With HSE06+D3(BJ), we obtain for PdSnS4 (C2/m, monoclinic) a calculated band-gap energy of 1.00 eV. Calculations on Mg2CdZnS4 (R3m) with SevenNet-l3i5 (machine-learned potential) yield a lowest Γ-point phonon frequency excluding acoustic modes (imaginary reported as negative) of 37.97 cm-1. With MS1, we obtain for Li2CdSiTe4 (I-42m, tetragonal) (remark: doubtful) a hole conductivity effective mass (directional harmonic mean) of 0.445 mₑ. Calculations on LaYPdGa (Amm2, orthorhombic) with PBEsol yield a Poisson's ratio (Hill) of 0.361, a longitudinal wave speed cL in a polycrystal of 3.796 km s⁻¹, a transverse sound velocity vt of the polycrystalline aggregate of 1.769 km s⁻¹ and a Debye temperature (elastic) of 205.3 K.